First-principles data

PBE0-D3(BJ) run on gas-phase reaction AlHMe2 + H2O → AlMe2(OH) + H2 (remark: not checked against measurements) finished: reaction enthalpy at 298 K = -123.4 kJ/mol, reaction entropy at 298 K and 1 bar = -23 J/(mol K)
PBEsol ΔSCF on r²SCAN+rVV10 geometries run on bare, unpassivated (0001) surface of the α polymorph of Al2O3, O atom (bonded to H and C) of intact adsorbed acetic acid, θ = 0.73 nm⁻² (remark: not checked against measurements; at best metastable, as a reacted form is lower; less sure, as electrons probably drifted into a level that the hole pulls down) finished: core-level O 1s binding-energy shift (relative to O bonded to H and C in gaseous AcOH) = 0.71 eV
HSE run on LiNbO3-type TaLiO3, F interstitial (F_{i}) (remark: a lower state may be missing; a charge may not be stable; the host's gap is unsure; the guest may have taken a host atom's site; this method missed its lab check) finished: transition level above valence band (+3/+2) = 1.41 eV, transition level below conduction band (+3/+2) = 4.08 eV, transition level above valence band (+2/+1) = 1.56 eV, transition level below conduction band (+2/+1) = 3.93 eV
PBE0-D3(BJ)//ωB97X-D3(BJ) run on gas-phase dissociative ionization e⁻ + ZnMeCl → ZnMe + Cl⁺ + 2 e⁻ (remark: not checked against measurements) finished: thermochemical threshold energy at 0 K = 17.59 eV
ωB97M-V//ωB97X-D3(BJ) run on O2CH⁺ (isomerized) + Li + 2e⁻ channel in electron-impact ionization of gas-phase Li(O2CH) (remark: not checked against measurements) finished: thermochemical threshold energy at 0 K = 12.84 eV
PBEsol on r²SCAN+rVV10 geometries run on perovskite-phase LaScO3, film orientation: (111), biaxial strain: +2%, SG: P21/c, axes: pseudocubic, a ≤ b ≤ c (remark: not checked against measurements) finished: mean Born effective charge of La along a = 4.32 e, mean Born effective charge of La along b = 4.32 e, mean Born effective charge of La along c = 3.94 e, mean Born effective charge of Sc along a = 4.06 e, mean Born effective charge of Sc along b = 4.06 e, mean Born effective charge of Sc along c = 4.02 e
r²SCAN run on InGaZnO4 with an amorphous structure, In atom (with a share of the trapped electrons; neighbours O at 2.12, 2.18, 2.26 and 2.31 Å; nearest metal In at 2.84 Å; 2.08 Å from the defect) at an O vacancy (charge 0; the missing O was bonded to 2 In, 1 Ga and 1 Zn; nearest metals In at 2.0 Å, In at 2.1 Å, Ga at 2.4 Å, Zn at 2.4 Å and In at 3.2 Å) (remark: not checked against measurements; a learned potential made the glass; with the core hole its sign may differ) finished: initial-state In 1s binding-energy shift (relative to its element's mean in the defect-free film) = 0.18 eV, initial-state In 1s binding-energy shift (relative to the same atom without the defect) = 0.31 eV
rev-vdW-DF2 run on cyclo[CH2CHCHCH2CHCHCHCH](ads) + O(ads) → cyclo[CH2CHCHCHCHCHCHCH](ads) + OH(ads) on Cu(111) (remark: not checked against measurements) finished: reaction energy (each species adsorbed separately) = -0.73 eV
ωB97M-V//ωB97X-D3(BJ) run on gas-phase dissociative ionization e⁻ + Fe(CO)4(CNMe) → Fe(CO)4 + CNMe⁺ + 2 e⁻, CNMe: methyl isocyanide (remark: the double hybrid and the other functionals disagree; a ground state's spin is unsure) finished: thermochemical threshold energy at 0 K = 13.01 eV
harmonic transition-state theory on optB88-vdW//rev-vdW-DF2 run on surface reaction Rh(CH3C(O)CHC(CH2)O)(CO)2* = Rh(CO)2* + CH3C(O)CHC(CH2)O* at Rh(211) (remark: the same calculation in rev-vdW-DF2 missed its lab check on barriers; an earlier saddle may be higher) finished: log10 of the forward rate constant in s⁻¹ (200 °C) = 6.0, log10 of the forward rate constant in s⁻¹ (300 °C) = 7.0, log10 of the forward rate constant in s⁻¹ (400 °C) = 7.7, log10 of the backward rate constant in s⁻¹ (300 °C, per site at unit coverages) = 5.8
PBEsol on r²SCAN geometries run on Ti atom occupying an Ru site in amorphous Ru37Ta37N26, averaged over sites (remark: not checked against measurements; a learned potential made the glass; some hops differ from the host atom's; only 1 site gave a value; sites were chosen for an easy hop of the host's atom) finished: binding energy to a neighbouring Ru vacancy (positive if they attract) = 0.13 eV, activation energy of the vacancy hop relative to Ru's own (barrier difference less binding) = -1.55 eV
ωB97M-V/C-PCM//B3LYP-D4 run on the aqueous cleavage of the Si-C bond of Si(OSiH3)3-CH3 (a cluster model of a low-k organosilicate) by HF with H3O⁺, 3 further explicit waters, etchant at 1 mol/L, its parts already together, associative path (remark: this method missed its lab check) finished: Gibbs energy of the reactant complex relative to the separated reactants (25 °C) = 40.4 kJ/mol, Gibbs energy of the first transition state relative to the separated reactants (Si-F forms and H transfer, 25 °C) = 108.3 kJ/mol, Gibbs energy of the intermediate relative to the separated reactants (adduct, 25 °C) = 92.3 kJ/mol, Gibbs energy of the second transition state relative to the separated reactants (Si-C breaks and H transfer, 25 °C) = 183.7 kJ/mol, Gibbs energy of the product complex relative to the separated reactants (25 °C) = -76.6 kJ/mol
DD-PBE0 on HSE06 geometries run on monoclinic ZrO2 (P21/c, monoclinic), C–vacancy complex (CO–VO), charge +1, spin 1/2, on the O site with 4 Zr at a mean 2.21 Å and the O site with 3 Zr at a mean 2.09 Å, about C1 symmetry, nucleus: Zr with 6 O at 2.07 to 2.24 Å and 1 C at 2.38 Å, 2.38 Å from the atom with the most spin (remark: this charge is never the stable one; the isotropic part is numerically unsure by about 3 MHz; the isotropic part lacks core polarization) finished: isotropic ⁹¹Zr hyperfine coupling a = -51.9 MHz
r²SCAN+rVV10 run on vacuum-separated HfO2 (010) slab containing 2 cation planes and constructed from the non-centrosymmetric orthorhombic structure (space group Pca2_1), polarization along c, H2O adsorbed on both sides, 2 per side per 26 Å² surface cell (remark: this method missed its lab check) finished: surface energy (mean of both faces, relative to the crystal and free H2O at 0 K) = -0.09 J/m², energy change from the bare film (per H2O taken up, negative if favorable) = -1.877 eV
r²SCAN+rVV10 run on Cl-covered GaN(0001) (3 Cl per 4 topmost Ga), surface Cl atom (bonded to 2 Ga; 0.3 Å below the surface's top heavy atom; one of 3 alike) (remark: the slab has an unscreened polarization field) finished: shortest bond length Cl-Ga = 2.30 Å, longest bond length Cl-Ga = 2.58 Å
HSE06 on r²SCAN+rVV10 geometries run on rock salt Al0.75Sc0.25N with Ga on 50% of the cation sites, stress-free, one quasi-random Ga24Sc12Al12N48 cell (remark: the same calculation in r2SCAN+rVV10 missed its lab check) finished: energy relative to the wurtzite phase = 425.4 meV per formula unit
r²SCAN run on interstitial C at the Si-terminated CoSi2(111)/Si-terminated 3C-SiC(111) coincidence interface, solute coverage 1 atom per 1.10 nm², 9:13 coincidence cell, 13.9° rotation, SiC strained 1.5% and 1.5% (remark: this method missed its lab check; an idealized interface, with no sites tried inside the SiC) finished: Rice-Wang change in the work of separation per solute atom (negative if embrittling) (solute on the CoSi2 fracture surface) = 1.20 eV, change in the work of separation per area (solute on the CoSi2 fracture surface) = 0.17 J/m²
B2GP-PLYP-D3(BJ)//ωB97X-D3(BJ) run on gas-phase EI fragmentation pathway IrF3(NH2) + e⁻ → [IrF3]⁺ + NH2 + 2e⁻ (remark: not checked against measurements; includes a large, rough spin-orbit shift; a ground state's spin is unsure) finished: thermochemical threshold energy at 0 K = 13.88 eV
rev-vdW-DF2 run on Ni(CH3N(CH3)CH2CHN(CH3)CH3)Cl2 adsorbed on the Al/Ni-terminated NiAl(110) surface (remark: this method missed its lab check; some starts fell apart, so it may be short-lived) finished: formation energy (against Ni(s), CH4(g), NH3(g), HCl(g) and H2(g)) = 3.31 eV
r²SCAN-D4//ωB97X-D3(BJ) run on appearance of H⁺ from gaseous InH2Cl under electron impact (co-products: InHCl + 2 e⁻) (remark: not checked against measurements) finished: thermochemical threshold energy at 0 K = 16.40 eV
r²SCAN-D4//ωB97X-D3(BJ) run on the gas-phase dissociative ionization e⁻ + IrCp(PH3) → Ir(PH3)⁺ + Cp + 2 e⁻ (remark: not checked against measurements) finished: thermochemical threshold energy at 0 K = 10.71 eV
transition-state theory on optB88-vdW//r²SCAN+rVV10 run on clean W(110) surface, reaction Hf(NMe2)4 → Hf(NMe2)3* + NMe2* (Hf(NMe2)4 = tetrakis(dimethylamido)hafnium) at a full inhibitor layer of methoxytrimethylsilane (bound by SiMe3(OMe) → SiC4H11O* + ½ H2; 2.7 per nm²), surface cell area 1.48 nm², p = 10 Pa (remark: not checked against measurements; the inhibitors move aside, over an unknown barrier; with estimated vibrations) finished: log10 of the rate constant of the reaction from the adsorbed state in s⁻¹ (250 °C) = -13.7
harmonic transition-state theory on rev-vdW-DF2 run on step MoOF4* + B* → MoOF3* + BF* on Mo(110) with a preadsorbed B coverage of 23.2 nm⁻², simulation cell of 1.12 nm² in the surface plane (remark: this method missed its lab check on clean surfaces' barriers; the barrier may be too high, as the path starts above the reactants' lowest state; the barrier may be too low, as DFT didn't follow the whole path; DFT didn't follow the whole path; may be too fast, as any rise to the separated fragments isn't counted) finished: log10 of the forward rate constant in s⁻¹ (200 °C, per site at unit coverages) = 5.5, log10 of the forward rate constant in s⁻¹ (300 °C, per site at unit coverages) = 6.8, log10 of the forward rate constant in s⁻¹ (400 °C, per site at unit coverages) = 7.7
r²SCAN-D4//ωB97X-D3(BJ) run on the gas-phase dissociative electron attachment e⁻ + WO2(OH) → WO(OH)⁻ + O (remark: not checked against measurements; a ground state's spin is unsure) finished: thermochemical threshold energy at 0 K = 6.31 eV